Co2TaAl (P4/mmm, #123) (fixed Ti2TaAl cell) was studied in PBEsol, where its density of states within about 0.2 eV of the Fermi energy equals 0.744 states/eV per atom, its average electron speed at the Fermi level equals 2.198 10⁵ m/s, its degree of spin polarisation around EF equals -26.84 %, its Hill shear modulus equals 39.01 GPa, its E_VRH equals 92.35 GPa and its second-order elastic constant C11 equals 101.9 GPa.

Within HSE06, BaPb5 (P6/mmm, #191) is found to have a density of states within about 0.2 eV of the Fermi energy of 0.392 states/eV per atom.

Within PBEsol, VCu2Ge (I4/mmm) (+2% uniaxial strain along [110]) is found to have a density of states within about 0.2 eV of the Fermi energy of 0.834 states/eV per atom, an average electron speed at the Fermi level of 3.320 10⁵ m/s, an energy difference ΔE with respect to the unstrained lattice of 3.538 meV atom⁻¹ and an applied uniaxial stress (σ > 0 for tension) of 4.532 GPa.

Ni3In4Sn (P4mm, #99) was studied in TPSS (remark: doubtful), where its density of states within about 0.2 eV of the Fermi energy equals 0.475 states/eV per atom.

ordered LuSe0.25S0.75 (Cmmm, #65) was studied in optPBE-vdW, where its density of states within about 0.2 eV of the Fermi energy equals 0.361 states/eV per atom.

RuCu3Al5 (I-4m2, #119) (-1.2% uniaxial deformation along [100]) was studied in PBEsol, where its density of states within about 0.2 eV of the Fermi energy equals 0.465 states/eV per atom, its energy difference ΔE with respect to the unstrained lattice equals 0.814 meV atom⁻¹ and its applied uniaxial stress (σ > 0 for tension) equals -1.190 GPa.

L12 MnPt3 (Pm-3m, #221) was studied in HSE06, where its density of states within about 0.2 eV of the Fermi energy equals 0.485 states/eV per atom, its degree of spin polarisation around EF equals 18.72 % and its maximum local spin moment equals 4.266 Bohr magnetons. Measurements on MnPt3 (Pm-3m) find an ordered moment of 3.64 μB (Cu3Au type, for Mn, ordered state).

YSc2Ge4 (Immm, #71) (fixed YSc2Si4 cell) was studied in LDA, where its density of states within about 0.2 eV of the Fermi energy equals 0.322 states/eV per atom.